Calculated properties

Ta₄NiPt in I422 | PBEsol | transverse speed of sound in a polycrystal 2.458 km/s | elastic Debye temperature 323.3 K
Mg₂TiSiN₄ in Pmn2₁ | PBEsol | volume 11.5 Å³/atom
double perovskite Ba₂LuSbO₆, neutral missing Sb atom (V_Sb), 40-atom cell, μ_i = μ_i(pure element) | SCAN+rVV10 (remark: doubtful: it includes the strain energy of another functional's geometry) | formation energy 13.85 eV
Ta2CrCo3 in R-3m | r2SCAN | density of states within about 0.4 eV of the Fermi level 1.164 states/eV per atom
Cd5S3Se2 in C2, neutral Cd vacancy (site 3 of 3), 30-atom cell | r2SCAN+D3(BJ) (remark: doubtful: the moment doesn't fit the electron count, so bands are partly filled on this k-mesh) | calculated widest gap near the Fermi level 1.343 eV | calculated gap between filled and empty levels 0.000 eV
CrCo₃, (0001) film, ~8 Å thick | mBEEF (remark: doubtful) | work function 5.01 eV
Pd₅InSb in P4/mmm, substitutional Co on the Pd site (Co_Pd) (12-fold site), 1 in every 20 substituted | PBEsol | substitution energy 1.59 eV
wurtzite MgSe in P63mc, Hf substituting for Mg, 1 in 24 | AM05 (remark: doubtful: it includes the strain energy of another functional's geometry) | substitution energy 3.17 eV
KBa4Bi3O in Fmmm, Eu substituting for Ba, 1 in 16 | CAM-B3LYP | calculated gap between filled and empty levels 3.758 eV | net spin moment of the cell 7 μB | largest spin moment on one atom 6.819 μB
ZrNbO₄F in C2/m | HSE06 (remark: doubtful: two programs disagree under PBEsol) | formation energy -3.25 eV/atom
MgCu2In in P63/mmc, Ni substituting for Cu, 1 in 12 | HSE06 | density of states within about 0.4 eV of the Fermi level 0.266 states/eV per atom
CsRbTlSb(010) surface in Imm2, 6.2 Å thick film | HSE06 | surface energy 0.11 J/m2
La₂Pt₈P in Cm, neutral La-on-Pt antisite (La_Pt) (site 2 of 5), 33-atom supercell | HSE06 | density of states within about 0.4 eV of the Fermi level 0.394 states/eV per atom
Y2Rh2In in Immm, (010) surface, 11.6 Å film | vdW-DF3-opt1 (remark: doubtful: it includes the strain energy of another functional's geometry) | surface energy 1.63 J/m2
YIr₆Ge₃Si in P6̄m2, neutral interstitial Ir (Irᵢ), 33-atom supercell | PBEsol | density of states within about 0.4 eV of the Fermi level 0.375 states/eV per atom
Hf₅CoZn₄(110) surface in P4/mmm, 6.8 Å thick film | HSE06 (remark: doubtful: it includes the strain energy of another functional's geometry) | surface energy 1.82 J/m2
Ca₂AlNbO₆(010) surface in P2₁/c, 8.1 Å thick film | MACE-MPA-0 (machine-learned potential) | surface energy 1.24 J/m2
CdZnSeTe in Pmn2₁, substitutional Cu on the Zn site (Cu_Zn), 1 in every 8 substituted | HSE06 | substitution energy 1.71 eV
Nb3MoCN2 in Immm | PBEsol (remark: without LO-TO splitting) | highest zone-center phonon frequency 704 cm-1
Mg7In in C2/m, neutral Mg vacancy (next to 2 In and 10 Mg), 32-atom cell, In-rich | r2SCAN | formation energy 0.75 eV
Fr₂MoOCl₅(100) surface in I4mm, 10.9 Å thick film | PBEsol | surface energy 0.09 J/m2
CeCu2Si2 in I4/mmm, (100) surface, 6.0 Å film | PBEsol | surface energy 1.85 J/m2
Cd₂HgSeTe₂ in Cmc2₁, substitutional Ga on the Cd site (Ga_Cd), 25% Ga doping | r2SCAN | calculated widest gap near the Fermi level 0.275 eV | calculated gap between filled and empty levels 0.000 eV
Ni2AgSn in Ama2 | HSE06 | density of states within about 0.2 eV of the Fermi level 0.437 states/eV per atom
GdSi, (010) film, ca. 8 Å thick, outermost gadolinium exchanged for zirconium | r2SCAN | work function 4.09 eV
Hg₄Zn₃Te₇ in Cm | HSE06 | calculated widest gap near the Fermi level 0.498 eV | calculated gap between filled and empty levels 0.498 eV
Zr₂Ti₃NbN₆ in Pmm2, neutral missing Zr atom (V_Zr) (site 2 of 2), 48-atom cell, μ_i = μ_i(pure element) | PBEsol | formation energy 3.78 eV
Sc₂Se₂Te in Immm | PET-OMAD-S (machine-learned potential) (remark: without LO-TO splitting) | highest zone-center phonon frequency 251 cm-1
orthorhombic LaTiO₃ in Pnma, substitutional Pt on the Ti site (Pt_Ti), 1 in every 8 substituted | rMS-RPBEl | density of states within about 0.4 eV of the Fermi level 0.396 states/eV per atom
Sc₃Rh₄Cu(101̄0) surface in R3̄m, 6.4 Å thick film | SOGGA | density of states within about 0.2 eV of the Fermi level 0.578 states/eV per atom
Ir₃InAl₂ in P4/mmm, neutral N interstitial (Nᵢ), 24-atom cell, μ_i = μ_i(pure element) | LDA (remark: doubtful: it includes the strain energy of another functional's geometry) | formation energy 2.29 eV
Sr₂Au₄AgSn₃ in P4̄m2, neutral Au-on-Sn antisite (Au_Sn) (4-fold site), 30-atom cell, μ_i = μ_i(pure element) | GAM (remark: doubtful: it includes the strain energy of another functional's geometry) | formation energy 0.18 eV